Calculated properties

Within PBEsol, Y2CuAgSe4 in Pm is found to have an energy of mixing from YCuSe2 and YAgSe2 in the P3m1 structure of 6.254 meV/atom.